We ran r2SCAN meta-GGA on MnCuAu2 [Fm-3m] and found that its real part of the dielectric function at 633 nm is -6.6 and its imaginary part of the dielectric function at 633 nm is 16.
When LaFe10Si2 [Immm] is calculated with r2SCAN meta-GGA, the average atomic basin volume of lanthanum from Bader analysis is 19.1 Å^3, the average atomic basin volume of iron from Bader analysis is 12.4 Å^3 and the average atomic basin volume of silicon from Bader analysis is 15.8 Å^3.
We ran r2SCAN+rVV10 on BaSrRhGa [R3m] and found that its bulk modulus K is 25 GPa.
We ran r2SCAN+rVV10 on Ba6PTe2I3 [C2/m] and found that its average atomic basin volume of barium from Bader analysis is 30.7 Å^3, its average atomic basin volume of phosphorus from Bader analysis is 44.7 Å^3, its average atomic basin volume of tellurium from Bader analysis is 53.9 Å^3 and its average atomic basin volume of iodine from Bader analysis is 53.5 Å^3.